Calculations on an O atom (bonded to 2 In and 1 Ga at 2.00 to 2.15 Å) in amorphous InGaZnO4 (cooled at 270 K/ps) (defect-free, quenched sample 7) with r2SCAN with semicore states (remark: such values missed their lab check; a learned potential made the glass) yield a ¹⁷O QCC (C_Q) of 5.27 MHz. Calculations on an O atom (bonded to 1 In and 2 Ga; 2.56 Å from the defect) at interstitial H (charge -1; as H on metal; nearest metals Ga at 1.6 Å, In at 1.8 Å, Ga at 3.3 Å, In at 3.3 Å and In at 3.5 Å) in amorphous In-Ga oxide (In:Ga = 1:1) with r²SCAN (remark: such values missed their lab check; a learned potential made the glass; usually not the lowest form at this charge; includes a lasting rearrangement of the glass) yield a ¹⁷O QCC (C_Q) of 3.78 MHz and an electric field gradient asymmetry parameter of 0.25.